{"formula": "monoclinic hafnium oxide", "sg": "P2₁/c", "case": "Sr incorporated on the Hf sublattice (Sr_Hf), charge -1, spin 1/2, about C1 symmetry, nucleus: Hf with 7 O at 2.02 to 2.43 Å, 2.02 Å from the atom with the most spin", "xc": "HSE06", "remark": "this charge is never the stable one; the isotropic part lacks core polarization", "isotropic ¹⁷⁷Hf hyperfine coupling a [MHz]": -24.4, "axial ¹⁷⁷Hf hyperfine coupling b (A∥ = a + 2b) [MHz]": -0.90}